Computed values

| Compound | Space group | System | Method | Result |
|---|---|---|---|---|
| SnGeSiO6 | P2 | - | DFT-PBE | lattice constant a 5.397 Å; lattice constant b 6.036 Å; unit cell dimension c 5.538 Å; density 3.297 g cm⁻³; nearest-neighbor distance averaged over all atoms 1.702 Å; β (conventional cell) 118.3 degrees |
| PtMn3CaO6 | R-3c | - | PBE+U | lattice constant a 9.331 Å; unit cell dimension c 10.93 Å |
| MoFeCo2P2 | P-62m | +3% uniaxial strain along [0001] | DFT-PBE | lattice constant a 5.723 Å; unit cell dimension c 7.436 Å; density 7.831 g cm⁻³; nearest-neighbor distance averaged over all atoms 2.232 Å; minimum first-shell distance around P 2.163 Å; distance from P to its farthest first-shell neighbor 2.614 Å |
| NiTi5BSi2 | Amm2 | +1% (001) biaxial strain | DFT-PBEsol | lattice constant a 3.358 Å; lattice constant b 11.38 Å; unit cell dimension c 6.422 Å; density 4.939 g cm⁻³; nearest-neighbor distance averaged over all atoms 2.388 Å; minimum first-shell distance around B 2.121 Å |